Calculated properties

Crystal; Space group; Theory; Remark; Result
Pr2Mn3Cu9As7 (praseodymium manganese copper arsenide); P-6; r2SCAN; metallic, and in good metals electrons carry most of the heat; "Pugh ratio (K/G) 2.28; longitudinal sound velocity 4.64 km/s; speed of sound (transverse waves) 2.44 km/s; average sound velocity 2.73 km/s; Debye temp. 321 K; minimum lattice thermal conductivity 0.83 W/(m·K)"
NaCmF4; P3; r2SCAN; -; "abs(m_s) on Cm (SOC) 6.31 μ_B; net spin magnetic moment including spin–orbit interaction 2.28 μB per formula unit"
Pr7Co6Al7 intermetallic; P4/mbm; r2SCAN; -; "magnetic ordering temperature in the mean-field approximation with 4f moments omitted 386 K; paramagnetic Curie temperature θ_p with 4f moments omitted -192 K; magnon bandwidth 275 meV; maximum magnon velocity 49 km/s; minimum magnon velocity v_min 23 km/s"
Bi2FeGaO6 (bismuth iron gallium oxide); Cm; r2SCAN; -; "antiferromagnetic-to-paramagnetic transition temperature 139 K; T_ord (mean field) 416 K; θ_CW -426 K; magnon bandwidth 45 meV; maximum magnon velocity 25 km/s; minimum magnon velocity v_min 6.6 km/s"
Y3FeO6 (yttrium iron oxide); Cmc2_1; r2SCAN+U; -; calculated bandgap 3.2 eV
La5In3Br (lanthanum indium bromide); P6_3/mcm; r2SCAN; -; "minimum La–Br interatomic distance 3.15 Å; minimum La–In interatomic distance 3.36 Å"
NiIrSb6 (nickel iridium antimonide); C2/m; r2SCAN+rVV10; -; calculated bandgap 0.0 eV
TlPtP2O8; R-3; r2SCAN; -; formation energy from the elements -1.6 eV/atom